Calculated properties

With DFT-HSE06, we obtain for tetragonal Ir2CuZn in P4mm (remark: without LO-TO splitting) a highest Γ-point phonon frequency of 222 cm⁻¹.